First-principles data

| Formula | Space group | Functional | Energy of formation [eV/atom] |
|---|---|---|---|
| InSnSb | F-43m | r2SCAN meta-GGA | 0.23 |